DFT results

Cu [Fm-3m], step along [1-10] on the (110) surface, unreconstructed, one layer high, from the vicinal (9 9 -1) surface with terraces 16.1 Å wide by LDA on rescaled PBEsol geometries (remark: the same calculation in r2SCAN+rVV10 missed its lab check; not converged with the slab's thickness or the k-mesh) → step formation energy E_step per unit cell along the step 6 meV, step energy per unit length 2.4 meV/Å
diarsenic triselenide [C2/m, no. 12], interstitial magnesium (Mg(i)) by hybrid DFT (HSE06) → shortest Mg–Se separation, defect charge +2 2.68 Å, shortest Mg–Se separation, defect charge 0 2.53 Å
N dangling bond (backed by two Si) near the interface of Si4O5N2 on Si(001), 4.6 Å into the amorphous Si4O5N2 from interface 2, total charge 0, reaction: N-H + H′2 → N-H′ + HH′ by r²SCAN + transition-state theory with a kT/h prefactor (remark: one path at one site in one model; not checked against measurements) → log10 of the reverse-reaction rate per second with zero-point vibrational energy correction, 125 °C -25.0, log10 of the reverse-reaction rate per second with zero-point vibrational energy correction, 400 °C -9.3
the reaction WOF* → WF* + O* on Si-terminated tetragonal WSi2(112) by r²SCAN+rVV10//rev-vdW-DF2 (remark: the same calculation in rev-vdW-DF2 missed its lab check) → transition-state energy relative to the adsorbed reactant 1.40 eV
gaseous MoCp(allyl), name: (allyl)(cyclopentadienyl)molybdenum by ωB97X-D3(BJ) (remark: a ground state's spin is unsure) → Mo partial atomic charge (Hirshfeld) 0.43 e, Hirshfeld charge of the cyclopentadienyl ligand -0.09 e, stockholder (Hirshfeld) charge of the coordinated allyl -0.34 e, Mo Hirshfeld spin population 1.75, Cp spin population (Hirshfeld) 0.20, Hirshfeld spin population on the allyl ligand 0.05
BaPt [P6_3/mmc, no. 194], r2SCAN-relaxed structure by LAK → average carrier speed at the Fermi level 5.76 ×10⁵ m/s
pristine ruthenium (0001) substrate, C atom (in C6H5CoO; bonded to H, 2 C and Co; one of 5 alike) of reacted CoCp(CO)2 (split into C6H5CoO (on Ru) and CO (on Ru)), at a coverage of 0.99/nm² by r²SCAN ΔSCF on r²SCAN+rVV10 geometries (remark: its lab check passed, but had no case like this; other products may be lower) → C 1s core-level binding energy relative to EF (calibrated against one experimental peak) 284.23 eV
Sb6 cluster adsorbed on monolayer MoS2, lowest-energy structure found, unreacted with the surface by DFT (PBEsol) (remark: the same calculation in r2SCAN+rVV10 missed its lab check) → Eb/n relative to isolated adatoms (positive = attractive) 2.18 eV, adatom detachment energy (one atom, final state an isolated adatom) 2.77 eV, binding energy per atom relative to free atoms (positive = bound) 2.65 eV, energy cost of dividing into two surface-bound clusters with 4 and 2 atoms 1.47 eV, energy cost of dividing into two surface-bound clusters with 3 and 3 atoms 2.77 eV
a-InGaZnO4 cooled at a rate of 270 × 10¹² K/s, Zn atom (neighbours O at 1.98, 2.03, 2.07, 2.16 and 2.45 Å; nearest metal Ga at 2.91 Å; 2.51 Å from the defect) at interstitial H (charge +1; as a hydroxyl; nearest metals In at 2.5 Å, Zn at 2.5 Å, Zn at 2.7 Å, Zn at 2.7 Å and In at 2.7 Å) by HSE06 on r²SCAN geometries (remark: such values missed their lab check; a learned potential made the glass) → C_Q (e²qQ/h) of ⁶⁷Zn -16.6 MHz, η (EFG) 0.29
NH2/NH-terminated amorphous Si3N4 (4.3 NH2/nm², 4.3 NH/nm²), reaction [C5HF6O2]* + HfCp(NMe2)3 → NMe2* + [C5HF6O2]Hf(C5H5)(NMe2)2 (HfCp(NMe2)3 = (cyclopentadienyl)tris(dimethylamido)hafnium) at a full inhibitor layer of hexafluoroacetylacetone (enol) (bound by Hhfac + NH2* → C5HO2F6* + NH3; 1.7 per nm²), supercell area of 1.16 nm² by r²SCAN+rVV10 (remark: not checked against measurements; a higher saddle may lie on the way; its edge-sharing tetrahedra may be unusually reactive; one patch of a glass that a learned potential made; the slab has a lower form) → apparent activation energy relative to the separated reactants 2.32 eV, activation barrier from the adsorbed state 3.04 eV
AlSb [F-43m], Si on Al's site at the intrinsic stacking fault on (111), charge +1, relative to its site in the bulk on the polar fault's lower-energy side by PBEsol on rescaled r²SCAN geometries (VASP) (remark: not checked against measurements; uncertain by about 0.005 eV from the potential step across the fault) → segregation energy in a hexagonally stacked layer 0.5 Å from the fault centre towards the cation face 0.009 eV, relative energy of the site in a hexagonally stacked layer 3.1 Å from the fault centre towards the anion-terminated face 0.013 eV, E_site at d = 4.0 Å from the fault center (cation-face side, cubic layer) 0.001 eV
dried amorphous SiO2, with strained, exposed Si and 1.4 free OH per nm², surface O atom (bonded to Si, and to C of the adsorbate; 1.8 Å below the adsorbate-free surface's top heavy atom) beside reacted C2H4 (inserted into a surface Si-O bond), coverage 0.69 per nm² by r²SCAN on r²SCAN+rVV10 geometries (remark: one small patch, and a learned potential made the glass; the surface is metastable, as it has a lower form; other products may be lower) → Bader atomic charge q(O) in the electronic ground state -1.39 e, net Bader charge of the core-ionized oxygen atom, core-hole charge included -0.78 e